First-principles data

When monoclinic Au3RhZn6 (P21/m, no. 11) is calculated with r2SCAN meta-GGA, the DOS at E_F is 0.26 per eV per atom.
When orthorhombic Ga4La2Y (Immm, no. 71) is calculated with r2SCAN meta-GGA, the DOS at E_F is 0.70 per eV per atom.
We ran r2SCAN meta-GGA on rhombohedral RuY2Zn3 (R-3m, no. 166) and found that its DOS at E_F is 0.53 per eV per atom.
When Ti3VC4 (I4/mmm) is calculated with r2SCAN meta-GGA, the DOS at E_F is 0.29 per eV per atom.
We ran r²SCAN+rVV10 on monoclinic CuSe4SrTh (P21/m, no. 11) and found that its DOS at E_F is 0.078 per eV per atom.
We ran r2SCAN meta-GGA on TiZn13 (C2/m) and found that its DOS at E_F is 0.32 per eV per atom.
We ran r2SCAN meta-GGA on Sc2Al (P63/mmc) and found that its DOS at E_F is 0.91 per eV per atom.
We ran r2SCAN meta-GGA on TiNi2Cu2 (Immm) and found that its DOS at E_F is 0.58 per eV per atom.
When full-Heusler InNi2Ti is calculated with r2SCAN meta-GGA, the DOS at E_F is 0.87 per eV per atom.
We ran r2SCAN meta-GGA on rhombohedral Ga2Ir5La2 (R-3m, no. 166) and found that its DOS at E_F is 0.59 per eV per atom.
When tetragonal Au5In4Sn (I4/m, no. 87) is calculated with r2SCAN meta-GGA, the DOS at E_F is 0.35 per eV per atom.
When monoclinic AlAu3Pd (C2/m, no. 12) is calculated with r2SCAN meta-GGA, the DOS at E_F is 0.28 per eV per atom.
When PdAu4Zn5 (P4/mmm) is calculated with r2SCAN meta-GGA, the DOS at E_F is 0.26 per eV per atom.
When YNiGe2 (Immm) is calculated with r2SCAN meta-GGA, the DOS at E_F is 0.36 per eV per atom.
We ran r2SCAN meta-GGA on orthorhombic CaS6Y4 (Cmcm, no. 63) and found that its DOS at E_F is 0.29 per eV per atom.
We ran r2SCAN meta-GGA on orthorhombic Ge2IrSr (Cmcm, no. 63) and found that its DOS at E_F is 0.40 per eV per atom.